ScCu9In2 (space group No. 166) | r²SCAN | absorption of a small sphere in water (400 to 700 nm) 17 μm²/μm³ | absorption of a small sphere in water (700 to 1350 nm) 3.6 μm²/μm³
Pb2Cm2O7 (space group Fd-3m) | r²SCAN | volume 15 Å³ per atom
NiNb2Te2O10 (space group No. 2) | r2SCAN+U | formation energy -2.0 eV per atom
CeZnB5O10 (space group No. 14) | r2SCAN+U | electrons per atom (filled shells, Ce 5d) 1.1 | band centre from the valence band top (filled shells, Ce 5d) -5.45 eV | electrons per atom (filled shells, Ce 4f) 1.2 | band centre from the valence band top (filled shells, Ce 4f) -0.28 eV | electrons per atom (filled shells, Zn 3d) 10 | band centre from the valence band top (filled shells, Zn 3d) -6.57 eV
Cs4MnAs2Cl12 (space group No. 166) | r2SCAN+U+rVV10 shifted to the HSE06 gap | onset of direct absorption at 1 per μm 3.61 eV | computed onset above band gap 0.27 eV | onset of direct absorption at 10 per μm 3.88 eV | direct absorption at 589 nm 0.00 per μm | efficiency of an ideal solar cell 0.5 μm thick by direct absorption 0.9 %
Rb2GeTe3 (space group No. 12) | r2SCAN+rVV10 | volume 41 Å³ per atom
Rb2EuCl4 (space group No. 139) | r2SCAN+rVV10 shifted to the HSE06 gap | refractive index at long wavelengths 1.58 | electronic permittivity 2.49 | refractive index at 589 nm 1.61 | birefringence at long wavelengths 0.019 | birefringence at 589 nm 0.034 | onset of direct absorption at 1 per μm 2.93 eV
Ag2Ru2O7 (space group C2/m) | r²SCAN | mean Bader charge (Ag) 0.89 e | mean Bader charge (Ru) 2.13 e | mean Bader charge (O) -0.86 e
SmAlGe (space group I41md) | r²SCAN | electrons per atom (filled shells, Sm 5d) 2.3 | band centre from the Fermi level (filled shells, Sm 5d) -2.41 eV | electrons per atom (filled shells, Al 3p) 2.1 | band centre from the Fermi level (filled shells, Al 3p) -3.95 eV | electrons per atom (filled shells, Ge 4s) 1.2 | band centre from the Fermi level (filled shells, Ge 4s) -9.97 eV
skutterudite Sn3Ir2Se3 (space group No. 148) | HSE | computed band gap 1.1 eV
V3NiRu2 (space group No. 65) | r²SCAN | resistivity times mean free path along worst axis 27.9 ×10⁻¹⁶ Ω m²
zirconium dichloride (ZrCl2) (space group No. 2) | HSE | computed least direct gap 1.02 eV